Calculated properties

OH-terminated α-cristobalite SiO2(101) bearing 4.9 single Si–OH groups per square nanometer, surface O atom (bonded to Si, and to Al of the adsorbate; 0.3 Å below the adsorbate-free surface's top heavy atom) beside the adsorbed product of the step O-H* + AlCl3 → O-AlCl2* + HCl, adsorbate coverage of 0.61 per nm² | r2SCAN+rVV10 (remark: the product may have lower forms) | bond length O-Si 1.60 Å | bond length O-Al (to the adsorbate) 1.71 Å